* Bi(N3)3 in P-1: r2SCAN bulk modulus 19 GPa
* Sc<sub>2</sub>Ta<sub>3</sub>Ge<sub>4</sub> in P2<sub>1</sub>/c, no. 14, neutral Ta vacancy (V<sub>Ta</sub>), tantalum chemical potential at its upper limit: r2SCAN formation energy 2.03 eV
* Sc<sub>2</sub>CoCuSn<sub>2</sub> in Pmc2<sub>1</sub>, no. 26: LDA formation energy -0.56 eV per atom
* ordered CaSe<sub>0.25</sub>S<sub>0.75</sub> in Pm-3m, no. 221: HSE06 calculated band gap 3.29 eV
* BeAl<sub>2</sub>SiN<sub>4</sub> in I-42m, no. 121: a search for surface states (r²SCAN) (remark: may differ on a face or cut of like energy) calculated semilocal surface band gap 3.15 eV
* Zr3CBi in Cmcm: r2SCAN elongation of the equilibrium shape 1.19, flatness of the equilibrium shape 1.281, share of the equilibrium shape on its main form of face 33 %, mean surface energy of the equilibrium shape 1.41 J/m², formation energy of a 5 nm particle -0.487 eV per atom, sphericity of the equilibrium shape 0.92
* Hf2TlN in No. 194: r2SCAN formation energy -1.00 eV per atom
* NdAg6Zn6 in No. 71, (010) face: RPBE (remark: on the NdAg2Zn2 side of (010), next to Ag, Nd and Zn) barrier to splitting adsorbed O2 in RPBE 0.23 eV, energy of O2's fragments side by side in RPBE -5.62 eV, transition-state energy for splitting O2 in RPBE -2.268 eV
* ordered Hg<sub>0.5</sub>Cd<sub>0.5</sub>Te in R3m, no. 160, (11-20) surface: RPBE (remark: relaxed again to a volume 10% larger than its try's) adsorption energy of H by RPBE 1.11 eV
* Y<sub>3</sub>RuGe<sub>3</sub> in C2/m, no. 12, (20-1) surface: r2SCAN surface energy 1.00 J/m²
* AlSbI<sub>6</sub> in P2<sub>1</sub>/m, no. 11: r²SCAN+rVV10 magnetic moment 0.00 μB per atom
* Ag2ZnSiTe4 in I-42m: HSE06 calculated least direct gap 0.96 eV
* Cu<sub>5</sub>Zn<sub>4</sub>Te<sub>3</sub>O<sub>18</sub> in C2/c, no. 15: r2SCAN (remark: the magnetic order is undecided) largest atomic moment 0.69 μB, magnetisation 0.00 T, lead of parallel spins over the best other order -3 meV per magnetic atom
* TlCa<sub>2</sub>Cl<sub>5</sub> in Cmcm, no. 63: r²SCAN+rVV10 magnetic moment 0.00 μB per atom
* CaAg<sub>9</sub>Al<sub>2</sub> in I4<sub>1</sub>/amd, no. 141: r2SCAN volume 18.7 Å³ per atom
* Ba3O in Cmme: r2SCAN (remark: the magnetic order is undecided) largest atomic moment 0.13 μB, magnetisation 0.02 T, size of the spin polarisation at Fermi level 41 %